{"formula": "aluminum antimonide", "sg": "F-43m", "case": "(110) surface plane, 19.8 Å film", "xc": "SevenNet-0 (machine-learned potential)", "surface energy per unit area [J/m²]": 0.5}
{"formula": "WC-type zirconium monosulfide", "sg": "P-6m2", "case": "(11-20) surface plane, 8.6 Å film", "xc": "GGA-PBE", "surface energy per unit area [J/m²]": 1.7}
{"formula": "PtNiGe₂", "sg": "Pmc2₁", "case": "(010) surface plane, 12.1 Å film", "xc": "GGA-PBEsol", "remark": "doubtful: it includes the strain energy of another functional's geometry", "surface energy per unit area [J/m²]": 1.9}
{"formula": "NiFe", "sg": "P-6m2", "case": "(11-20) surface plane, 6.2 Å film", "xc": "GGA-PBEsol", "surface energy per unit area [J/m²]": 2.6}
{"formula": "PtNiCu2", "sg": "C2/m", "case": "(010) surface, 6.6 Å film", "xc": "optB88-vdW", "remark": "doubtful: it includes the strain energy of another functional's geometry", "surface energy per unit area [J/m²]": 2.3}
{"formula": "Pt", "sg": "Fm-3m", "case": "(001) surface, 3.9 Å film", "experimental value": "Pt (Fm-3m): mean surface energy 2.28 J/m² (at the melting point)", "xc": "MEAM (force field)", "surface energy per unit area [J/m²]": 2.3}
{"formula": "face-centered cubic tin", "case": "(110) surface plane, 8.5 Å film", "experimental value": "Sn (I41/amd): mean surface energy 0.68 J/m² (solid at melting point)", "xc": "r²SCAN", "surface energy per unit area [J/m²]": 0.3}
{"formula": "orthorhombic copper germanium selenide", "sg": "Imm2", "case": "(100) surface plane, 4.0 Å film", "xc": "GGA-PBEsol", "surface energy per unit area [J/m²]": 0.4}
{"formula": "In₂GaSbAs₂", "sg": "P3m1", "case": "(11-20) surface plane, 6.6 Å film", "xc": "revPBE+D3(BJ)", "remark": "doubtful: it includes the strain energy of another functional's geometry", "surface energy per unit area [J/m²]": 0.7}
{"formula": "rock salt magnesia", "case": "(001) surface plane, 12.6 Å film", "experimental value": "surface energy 1.2 J/m² (rock-salt, (001) face)", "xc": "MACE-MPA-0 (machine-learned potential)", "surface energy per unit area [J/m²]": 0.7}
{"formula": "InAlB₂Sb₄", "sg": "Cm", "case": "(010) surface plane, 8.1 Å film", "xc": "PET-OMat-S (machine-learned potential)", "surface energy per unit area [J/m²]": 0.3}
{"formula": "brookite titania", "sg": "Pbca", "case": "(010) surface plane, 4.6 Å film", "experimental value": "TiO2 (brookite, Pbca): mean surface energy 1 J/m² (calorimetry)", "xc": "PBE+U", "remark": "doubtful: it includes the strain energy of another functional's geometry", "surface energy per unit area [J/m²]": 0.9}
{"formula": "RhPb₂", "sg": "I4/mcm", "case": "(101) surface plane, 8.9 Å film", "xc": "GGA-PBE", "surface energy per unit area [J/m²]": 0.5}
{"formula": "wurtzite AlN", "sg": "P63mc", "case": "(10-10) surface, 5.4 Å film", "xc": "GGA-PBE", "surface energy per unit area [J/m²]": 2.0}
{"formula": "Mg2PCl", "sg": "P-6m2", "case": "(11-20) surface, 11.2 Å film", "xc": "GGA-PBEsol", "surface energy per unit area [J/m²]": 0.3}
{"formula": "Si₂C₃", "sg": "C2/m", "case": "(001) surface plane, 4.2 Å film", "xc": "LDA", "remark": "doubtful: it includes the strain energy of another functional's geometry", "surface energy per unit area [J/m²]": 2.5}
{"formula": "CoAg", "sg": "R-3m", "case": "(11-20) surface, 6.7 Å film", "xc": "EAM (force field)", "surface energy per unit area [J/m²]": 1.3}
{"formula": "FeCoNi", "sg": "Imm2", "case": "(010) surface plane, 3.5 Å film", "xc": "GGA-PBEsol", "surface energy per unit area [J/m²]": 2.8}
{"formula": "wurtzite magnesium telluride", "case": "(10-10) surface plane, 16.0 Å film", "xc": "r2SCAN+D3(BJ)", "remark": "doubtful: it includes the strain energy of another functional's geometry", "surface energy per unit area [J/m²]": 0.4}
{"formula": "magnesium germanium nitride", "sg": "P3m1", "case": "(11-20) surface plane, 6.4 Å film", "xc": "PET-MAD-S 1.6 (machine-learned potential)", "surface energy per unit area [J/m²]": 1.3}
{"formula": "HfZr₂N₃", "sg": "P-3m1", "case": "(10-10) surface plane, 8.4 Å film", "xc": "PET-OMAD-S (machine-learned potential)", "surface energy per unit area [J/m²]": 2.8}
{"formula": "W₂Ag", "sg": "P-3m1", "case": "(11-20) surface plane, 11.6 Å film", "xc": "SevenNet-l3i5 (machine-learned potential)", "surface energy per unit area [J/m²]": 2.8}
{"formula": "Zr₆CN₅", "sg": "Cmmm", "case": "(010) surface plane, 13.7 Å film", "xc": "GGA-PBE", "remark": "doubtful: it includes the strain energy of another functional's geometry", "surface energy per unit area [J/m²]": 1.3}
{"formula": "gamma-molybdenum monocarbide", "case": "(11-20) surface plane, 4.3 Å film", "xc": "GGA-PBE", "remark": "doubtful: it includes the strain energy of another functional's geometry", "surface energy per unit area [J/m²]": 3.4}
{"formula": "AlPO4", "sg": "I-4", "case": "(100) surface, 5.1 Å film", "xc": "GGA-PBEsol", "surface energy per unit area [J/m²]": 0.5}
{"formula": "zirconium germanate", "sg": "I-4m2", "case": "(100) surface plane, 5.7 Å film", "xc": "MACE-MPA-0+D3(BJ) (machine-learned potential)", "surface energy per unit area [J/m²]": 0.9}
{"formula": "zinc(II) oxide", "sg": "F-43m", "case": "(110) surface plane, 9.8 Å film", "xc": "SevenNet-l3i5 (machine-learned potential)", "surface energy per unit area [J/m²]": 0.9}
{"formula": "TiWN₂", "sg": "P-6m2", "case": "(11-20) surface plane, 4.3 Å film", "xc": "GGA-PBEsol", "surface energy per unit area [J/m²]": 3.2}
{"formula": "Al₄As₃Sb", "sg": "R3m", "case": "(11-20) surface plane, 6.2 Å film", "xc": "PET-MAD-S 1.6+D3(BJ) (machine-learned potential)", "surface energy per unit area [J/m²]": 0.9}
{"formula": "CuPt-ordered InGaSb₂", "case": "(11-20) surface plane, 8.9 Å film", "xc": "PET-OMat-S+D3(BJ) (machine-learned potential)", "surface energy per unit area [J/m²]": 0.6}
{"formula": "pyrite iron(II) disulfide", "sg": "Pa-3", "case": "(001) surface plane, 5.3 Å film", "xc": "PW91", "remark": "doubtful: it includes the strain energy of another functional's geometry", "surface energy per unit area [J/m²]": 1.1}
{"formula": "NaSn₂", "sg": "Fmmm", "case": "(100) surface plane, 9.3 Å film", "xc": "GGA-PBEsol", "surface energy per unit area [J/m²]": 0.3}